Relaxed structures from a DFT study of Sr on Hf's site next to W on Hf's site in HfO2 (P21/c)

They can include metastable forms, forms that only their symmetry keeps from distorting, and reference structures, such as a clean host or a free molecule. Many lattices were held, and may come from another functional. Learned potentials proposed many of the starting structures, and made any amorphous part.

A supercell with the defect (46 Hf, 96 O, 1 Sr and 1 W atoms, charge -1, net moment 1 μB), relaxed in HSE06:
144
Lattice="-4.2489 10.3633 -5.2169 4.2489 10.3633 5.2169 11.0918 -5.1816 -5.2374" pbc="T T T"
Sr 7.762 5.304 -8.969
O 6.073 6.605 -7.816
O 6.498 3.704 -7.667
O 6.694 9.054 -7.735
O 8.485 0.894 -7.049
O 3.328 6.021 -7.019
O 8.478 11.242 -7.034
Hf 5.083 4.971 -6.756
O 8.638 6.021 -6.78
Hf 5.096 10.126 -6.767
Hf 7.267 2.352 -6.322
Hf 7.306 7.531 -6.299
Hf 2.203 7.552 -6.313
O 9.055 3.497 -6.061
O 8.989 -1.679 -6.026
O 3.901 3.459 -6.016
O 3.918 8.626 -6.035
O -1.235 8.683 -5.962
O 9.02 8.654 -6.038
O 10.754 -3.831 -5.478
O 10.851 1.285 -5.353
O 10.842 6.4 -5.369
O 5.741 1.255 -5.346
O 0.633 6.429 -5.336
O 5.731 6.413 -5.288
O 0.626 11.614 -5.324
O 5.721 11.6 -5.343
O 10.859 11.559 -5.344
O 6.226 3.919 -5.097
O 1.115 9.095 -5.106
O 6.225 9.088 -5.13
O 8.051 1.733 -4.43
O 2.925 6.915 -4.411
O 8.007 6.949 -4.37
O 2.924 12.088 -4.419
O 8.022 12.069 -4.437
O -2.17 12.313 -4.448
Hf 9.751 7.989 -4.153
Hf -0.461 13.19 -4.161
Hf 9.723 13.155 -4.165
Hf 9.798 -2.405 -4.146
Hf 4.655 2.813 -4.142
Hf 9.764 2.801 -4.144
Hf -0.405 7.941 -4.14
Hf 4.656 7.98 -4.143
Hf 4.646 13.162 -4.149
Hf 6.888 0.21 -3.694
Hf 11.995 0.222 -3.708
Hf 1.775 5.382 -3.691
Hf 6.867 5.396 -3.694
Hf 11.977 5.412 -3.711
Hf 1.754 10.568 -3.673
Hf 6.864 10.566 -3.708
Hf 11.982 10.572 -3.718
Hf 6.868 15.761 -3.709
O 8.601 -0.877 -3.422
O 3.502 4.336 -3.435
O 8.59 4.319 -3.438
O 3.499 9.507 -3.431
O 8.59 9.494 -3.424
O 3.482 14.678 -3.423
O 8.573 14.69 -3.44
O -1.308 9.526 -3.248
O 10.401 6.513 -2.753
O 10.41 11.632 -2.752
O 5.312 1.332 -2.728
O 10.41 1.337 -2.743
O 0.209 6.514 -2.722
O 5.309 6.529 -2.709
O 0.181 11.674 -2.684
O 5.316 11.695 -2.741
O 5.297 16.884 -2.734
O 5.788 -1.335 -2.498
O 5.794 3.845 -2.504
O 10.887 3.841 -2.542
O 0.67 3.86 -2.503
O 5.795 9.026 -2.513
O 10.899 9.016 -2.512
O 0.682 14.206 -2.492
O 5.781 14.202 -2.508
O 0.818 9.03 -2.434
O 2.496 0.865 -1.798
O 7.619 0.858 -1.815
O 7.603 6.031 -1.791
O 2.513 6.05 -1.808
O 12.699 6.064 -1.844
O 7.615 11.227 -1.821
O 2.531 11.252 -1.818
O 2.509 16.41 -1.795
Hf 4.213 -0.215 -1.522
Hf -0.9 4.968 -1.516
Hf 4.249 4.979 -1.53
Hf 9.328 4.966 -1.545
W -0.894 10.109 -1.508
Hf 9.334 10.142 -1.547
Hf 4.231 10.152 -1.541
Hf -0.897 15.323 -1.528
Hf 4.217 15.318 -1.538
Hf 1.338 2.396 -1.073
Hf 6.442 2.369 -1.087
Hf 11.531 2.372 -1.106
Hf 1.358 7.55 -1.082
Hf 6.442 7.559 -1.083
Hf 11.559 7.565 -1.09
Hf 1.318 12.723 -1.089
Hf 6.449 12.738 -1.093
Hf 1.3 17.933 -1.082
O 3.099 3.481 -0.87
O 8.166 3.441 -0.829
O 13.156 3.51 -0.82
O 3.077 8.642 -0.8
O 8.16 8.634 -0.814
O 3.046 13.818 -0.812
O 4.873 6.45 -0.1
O 9.984 6.439 -0.133
O 4.883 11.623 -0.136
O 0.095 19.314 -0.054
O 5.389 3.946 0.098
O 10.443 3.926 0.095
O 0.229 3.97 0.103
O 5.374 9.117 0.094
O 10.458 9.114 0.107
O 0.182 9.153 0.063
O 0.247 14.252 0.12
O 5.355 14.285 0.108
O 2.055 6.949 0.819
O 7.181 6.909 0.805
O 12.286 6.913 0.796
O 2.06 12.086 0.796
O 7.19 12.084 0.798
O 2.054 17.319 0.836
Hf 3.801 8.002 1.082
Hf 8.901 7.99 1.077
Hf 3.789 13.169 1.076
Hf 6.009 5.402 1.534
Hf 6.006 10.583 1.519
O 2.665 4.399 1.775
O 2.598 9.5 1.795
O 7.728 9.485 1.818
O 2.617 14.68 1.804
O 4.451 11.695 2.446
O 4.45 6.533 2.505
O 4.932 9.041 2.676
Hf 3.335 10.152 3.681
